{"compound": "CdInPTe", "space_group": "R3m", "method": "DFT-LDA", "shear modulus (Hill average) [GPa]": 21.79, "Young's modulus (Hill average) [GPa]": 57.96, "elastic constant C11 [GPa]": 88.99, "elastic constant C12 [GPa]": 39.66, "elastic constant C13 [GPa]": 37.35, "elastic constant C33 [GPa]": 105.2}
{"compound": "ordered Hg0.6Zn0.4S", "space_group": "R3m", "method": "PET-MAD-S 1.6 (machine-learned potential)", "shear modulus (Hill average) [GPa]": 18.97, "Young's modulus (Hill average) [GPa]": 51.58, "elastic constant C11 [GPa]": 85.69, "elastic constant C12 [GPa]": 45.27, "elastic constant C13 [GPa]": 44.25, "elastic constant C33 [GPa]": 116.9}
{"compound": "MgAg2ZrSe4", "space_group": "I-42m", "method": "MACE-MPA-0 (machine-learned potential)", "shear modulus (Hill average) [GPa]": 8.14, "Young's modulus (Hill average) [GPa]": 22.77, "elastic constant C11 [GPa]": 44.90, "elastic constant C12 [GPa]": 35.17, "elastic constant C13 [GPa]": 32.55, "elastic constant C33 [GPa]": 45.47}
{"compound": "V2TiO5", "space_group": "Cmcm", "method": "PET-OMat-S (machine-learned potential)", "shear modulus (Hill average) [GPa]": 66.05, "Young's modulus (Hill average) [GPa]": 175.8, "Poisson's ratio (Hill average)": 0.331, "longitudinal speed of sound in a polycrystal [km/s]": 8.086, "transverse speed of sound in a polycrystal [km/s]": 4.065, "elastic Debye temperature [K]": 594.0}
{"compound": "ScGe2TaO6", "space_group": "Amm2", "method": "PET-MAD-S 1.6+D3(BJ) (machine-learned potential)", "shear modulus (Hill average) [GPa]": 37.21, "Young's modulus (Hill average) [GPa]": 100.2, "Poisson's ratio (Hill average)": 0.347, "longitudinal speed of sound in a polycrystal [km/s]": 5.212, "transverse speed of sound in a polycrystal [km/s]": 2.522, "elastic Debye temperature [K]": 356.5}
{"compound": "In5PAs3Sb", "space_group": "R3m", "method": "PET-OMat-S (machine-learned potential)", "shear modulus (Hill average) [GPa]": 23.50, "Young's modulus (Hill average) [GPa]": 60.25, "elastic constant C11 [GPa]": 80.82, "elastic constant C12 [GPa]": 29.83, "elastic constant C13 [GPa]": 25.87, "elastic constant C33 [GPa]": 89.88}
{"compound": "LiAg2Ge", "space_group": "Fm-3m", "method": "PET-OMAD-S (machine-learned potential)", "shear modulus (Hill average) [GPa]": 23.37, "Young's modulus (Hill average) [GPa]": 63.68, "elastic constant C11 [GPa]": 84.94, "elastic constant C12 [GPa]": 73.49, "elastic constant C44 [GPa]": 53.52, "Poisson's ratio (Hill average)": 0.363}
{"compound": "NaScIn2Cl6", "space_group": "R3", "method": "DFT (PBEsol)", "shear modulus (Hill average) [GPa]": 5.95, "Young's modulus (Hill average) [GPa]": 16.09, "elastic constant C11 [GPa]": 31.99, "elastic constant C12 [GPa]": 22.59, "elastic constant C13 [GPa]": 13.96}
{"compound": "Cs3Rb3H3BrCl2", "space_group": "Cm", "method": "PET-MAD-S 1.6 (machine-learned potential)", "shear modulus (Hill average) [GPa]": 6.98, "Young's modulus (Hill average) [GPa]": 17.41, "highest zone-centre vibration of the computed cell [cm⁻¹]": 565.3, "energy of mixing from CsRbHCl and CsRbHBr in the R3m structure [meV/atom]": 1.578, "Poisson's ratio (Hill average)": 0.246, "longitudinal speed of sound in a polycrystal [km/s]": 2.563}
{"compound": "SrScInSnO6", "space_group": "R3", "method": "MACE-MPA-0 (machine-learned potential)", "shear modulus (Hill average) [GPa]": 57.10, "Young's modulus (Hill average) [GPa]": 149.6, "elastic constant C11 [GPa]": 234.4, "elastic constant C12 [GPa]": 105.0, "elastic constant C13 [GPa]": 79.82, "elastic constant C33 [GPa]": 191.3}
{"compound": "CuAlSTe", "space_group": "I212121", "method": "PET-MAD-S 1.6 (machine-learned potential)", "shear modulus (Hill average) [GPa]": 29.80, "Young's modulus (Hill average) [GPa]": 77.51, "Poisson's ratio (Hill average)": 0.300, "longitudinal speed of sound in a polycrystal [km/s]": 4.761, "transverse speed of sound in a polycrystal [km/s]": 2.543, "elastic Debye temperature [K]": 299.4}
{"compound": "CdMn2ZrO6", "space_group": "R3", "method": "DFT (PBEsol)", "shear modulus (Hill average) [GPa]": 55.85, "Young's modulus (Hill average) [GPa]": 150.1, "elastic constant C11 [GPa]": 292.9, "elastic constant C12 [GPa]": 167.1, "elastic constant C13 [GPa]": 110.2, "elastic constant C33 [GPa]": 171.4}
{"compound": "Ba4FeCoO6", "space_group": "C2/m", "method": "CHGNet 0.3.0 (machine-learned potential)", "shear modulus (Hill average) [GPa]": 25.09, "Young's modulus (Hill average) [GPa]": 65.90, "highest zone-centre vibration of the computed cell [cm⁻¹]": 401.4, "energy of mixing from Ba2FeO3 and Ba2CoO3 in the Immm structure [meV/atom]": -4.270, "Poisson's ratio (Hill average)": 0.313, "longitudinal speed of sound in a polycrystal [km/s]": 3.999}
{"compound": "ordered Cd0.2Zn0.8S", "space_group": "R3m", "method": "Stillinger-Weber (force field)", "shear modulus (Hill average) [GPa]": 29.32, "Young's modulus (Hill average) [GPa]": 78.33, "elastic constant C11 [GPa]": 121.7, "elastic constant C12 [GPa]": 56.47, "elastic constant C13 [GPa]": 58.33, "elastic constant C33 [GPa]": 126.7}
{"compound": "Zn4SSeTe2", "space_group": "I-42m", "method": "Stillinger-Weber (force field)", "shear modulus (Hill average) [GPa]": 32.88, "Young's modulus (Hill average) [GPa]": 87.02, "elastic constant C11 [GPa]": 121.9, "elastic constant C12 [GPa]": 73.36, "elastic constant C13 [GPa]": 62.68, "elastic constant C33 [GPa]": 103.7}
{"compound": "W2IrCu", "space_group": "I4/mmm", "method": "MACE-MPA-0 (machine-learned potential)", "shear modulus (Hill average) [GPa]": 107.8, "Young's modulus (Hill average) [GPa]": 291.6, "elastic constant C11 [GPa]": 403.6, "elastic constant C12 [GPa]": 301.7, "elastic constant C13 [GPa]": 267.5, "elastic constant C33 [GPa]": 499.9}
{"compound": "Zr3InN", "space_group": "Pm-3m", "method": "MACE-MPA-0 (machine-learned potential)", "shear modulus (Hill average) [GPa]": 70.03, "Young's modulus (Hill average) [GPa]": 179.7, "elastic constant C11 [GPa]": 228.8, "elastic constant C12 [GPa]": 92.72, "elastic constant C44 [GPa]": 71.38, "Poisson's ratio (Hill average)": 0.283}
{"compound": "InGa4P2Bi3", "space_group": "I-4m2", "method": "MACE-MPA-0 (machine-learned potential)", "shear modulus (Hill average) [GPa]": 19.00, "Young's modulus (Hill average) [GPa]": 50.67, "elastic constant C11 [GPa]": 76.66, "elastic constant C12 [GPa]": 31.01, "elastic constant C13 [GPa]": 44.09, "elastic constant C33 [GPa]": 64.31}
{"compound": "Zr3Cu2", "space_group": "I4/mmm", "method": "SevenNet-l3i5 (machine-learned potential)", "shear modulus (Hill average) [GPa]": 31.59, "Young's modulus (Hill average) [GPa]": 84.81, "elastic constant C11 [GPa]": 115.4, "elastic constant C12 [GPa]": 73.90, "elastic constant C13 [GPa]": 73.69, "elastic constant C33 [GPa]": 136.4}
{"compound": "Fr2KSbH2F4", "space_group": "I4/mmm", "method": "PET-MAD-S 1.6 (machine-learned potential)", "shear modulus (Hill average) [GPa]": 16.28, "Young's modulus (Hill average) [GPa]": 40.66, "elastic constant C11 [GPa]": 53.15, "elastic constant C12 [GPa]": 30.42, "elastic constant C13 [GPa]": 3.73, "elastic constant C33 [GPa]": 62.52}
{"compound": "AuGeSb", "space_group": "P3m1", "method": "PET-OMat-S (machine-learned potential)", "remark": "doubtful: it relaxed to a cell whose proportions differ from the given one's by over 8%", "shear modulus (Hill average) [GPa]": 10.83, "Young's modulus (Hill average) [GPa]": 29.19, "elastic constant C11 [GPa]": 44.74, "elastic constant C12 [GPa]": 14.77, "elastic constant C13 [GPa]": 36.40, "elastic constant C33 [GPa]": 63.78}
{"compound": "half-Heusler LuNiSb", "space_group": "F-43m", "method": "PET-OMAD-S (machine-learned potential)", "shear modulus (Hill average) [GPa]": 54.23, "Young's modulus (Hill average) [GPa]": 139.2, "elastic constant C11 [GPa]": 205.4, "elastic constant C12 [GPa]": 57.98, "elastic constant C44 [GPa]": 44.07, "Poisson's ratio (Hill average)": 0.283}
{"compound": "W6RuCo", "space_group": "Pm-3", "method": "PET-OMat-S (machine-learned potential)", "shear modulus (Hill average) [GPa]": 116.3, "Young's modulus (Hill average) [GPa]": 305.1, "elastic constant C11 [GPa]": 524.6, "elastic constant C12 [GPa]": 142.9, "elastic constant C44 [GPa]": 82.48, "Poisson's ratio (Hill average)": 0.312}
{"compound": "K4AuCl3", "space_group": "Pm-3m", "method": "BEEF-vdW", "shear modulus (Hill average) [GPa]": 8.05, "Young's modulus (Hill average) [GPa]": 20.42, "elastic constant C11 [GPa]": 33.68, "elastic constant C12 [GPa]": 5.15, "elastic constant C44 [GPa]": 5.38, "Poisson's ratio (Hill average)": 0.268}